First-principles data

PBE run on cubic CdAu₂Sn (F-43m), on the lattice of CdZn2Sn finished: average Fermi velocity = 11.48 10⁵ m/s